Computed values

HSE06 ΔSCF on r2SCAN+rVV10 geometries run on bare a-InGaZnO₄, surface O atom (bonded to Ga, Zn and In, and to Sn of the adsorbate; 1.7 Å below the adsorbate-free surface's top heavy atom) beside intact adsorbed Sn(NMe2)4, surface concentration Γ = 0.86 nm⁻² (remark: its lab check passed, but had no case like this; one small patch, and a learned potential made the glass) finished: O 1s core-level binding energy (CLBE, from the surface's pre-adsorption vacuum level, aligned to one measured peak) = 536.11 eV, oxygen 1s core-electron binding energy shift (ΔCEBE) from the same level in the substrate = 0.06 eV
r2SCAN+rVV10 run on non-crystalline Si₃N₄ with 4.3 surface NH₂ and 4.3 surface NH per square nanometer, reaction [C4H10O3Si]H* + HfCp(NMe2)3 → [C4H10O3Si]Hf(C5H5)(NMe2)2* + HNMe2 (HfCp(NMe2)3 = (cyclopentadienyl)tris(dimethylamido)hafnium) at a full inhibitor layer of butyltrihydroxysilane (bound by Si(nBu)(OH)3 + NH2* → SiC4H11O3* + NH3; 3.4 per nm²), 1.16 nm² supercell (remark: not checked against measurements; its edge-sharing tetrahedra may be unusually reactive; one patch of a glass that a learned potential made; the slab has a lower form) finished: reaction energy from the separated reactants to the adsorbed products = -0.53 eV
r2SCAN+rVV10 run on a-SiO₂ with an OH site density of 4.1 sites/nm², reaction C5H15N2OSi* + H* → C5H16N2OSi at a full inhibitor layer of tris(dimethylamino)(methyl)silane (bound by SiMe(NMe2)3 + H* → SiC5H15N2* + C2H7N; 1.4 per nm²), 1.45 nm² supercell (remark: this method missed its lab check on layers' densities and losses; one patch of a glass that a learned potential made; the slab has a lower form) finished: ΔE_r (gaseous product desorbed) = 5.09 eV
optB88-vdW//r2SCAN+rVV10 run on Ru(0001) (clean surface), reaction [C5H6O2]H* + TiCl4 → [C5H6O2]TiCl3* + HCl at a full inhibitor layer of acetylacetone (enol) (bound by Hacac → C5H7O2* + ½ H2; 2.5 per nm²), 1.57 nm² supercell (remark: not checked against measurements) finished: reaction energy including product desorption, relative to the separated reactants = -0.02 eV
transition-state theory on optB88-vdW//r2SCAN+rVV10 run on Mo(110) (clean surface), reaction C6H6N* + H2O → aniline + OH* at a full inhibitor layer of aniline (bound by aniline → C6H6N* + ½ H2; 2.6 per nm²), surface cell area 1.54 nm², p = 10 Pa (remark: r2SCAN+rVV10 missed its lab check on layers' densities and losses) finished: Arrhenius parameter E_a for the rate constant from the adsorbed state at 250 °C = 1.30 eV, log10 k_fwd (k_fwd in s⁻¹, adsorbed reactant) at 250 °C = -2.7, log10 of the reverse rate constant in s⁻¹ at 250 °C = 9.1, E_a for desorption of the gaseous product (Arrhenius, 250 °C) = 1.00 eV, lg(k_des/s⁻¹) for gaseous product desorption, T = 250 °C = 11.0, log10 of the reactive uptake coefficient at 250 °C = -15.0
r2SCAN+rVV10 run on bare Si(100), with buckled dimers (p(2×2)), Cl atom (bonded to Si of the surface) of the adsorbed product of the step MoO2Cl2 → MoO2Cl* + Cl*, coverage 0.85 per nm² (remark: the product may have lower forms) finished: chlorine–silicon bond distance to the surface = 2.07 Å, height above the topmost non-hydrogen atom of the adsorbate-free surface = 1.6 Å
rev-vdW-DF2//r2SCAN+rVV10 run on hydroxylated m-HfO₂(1̄11) with 2.3 terminal and 2.3 bridging OH/nm², etch step *Hf + *OH + HCl(g) → *Hf-Cl + H2O(g) (HCl turning OH into H2O), 1.31 nm² surface cell (remark: not checked against measurements; other bonds change too) finished: reaction energy at infinite separation of both reactants and products = 1.58 eV, reaction energy to the adsorbed products, referenced to the separated reactants, excluding desorption = -1.21 eV
r2SCAN+rVV10 with PBEsol's Born charges and ε∞ run on superlattice built from repeated rutile TiO₂/SiO₂ (001) bilayers, 3 and 1 cation planes in turn, stress-free, space group Amm2, the ideal rutile cell's axes a ≤ b, single domain at 0 K and fixed strain (remark: this method missed its lab check; the cell is polar, so this may be a frozen ferroelectric's response; undoped rutile TiO2 comes out much too soft) finished: relative permittivity perpendicular to the layers, evaluated between ±1 MV/cm = 81.4, dielectric polarisation induced along the layer normal by a 1 MV cm⁻¹ field = 7.12 μC/cm2, stored energy density at an out-of-plane field of 1 MV/cm = 3.50 J/cm³
LDA on r2SCAN geometries run on cubic InSb [F4̄3m], (110) APB, with in-plane displacement from the ideal configuration, biaxial strain ε_∥ = +2% (remark: not checked against measurements) finished: fault energy per unit area = 180 mJ/m²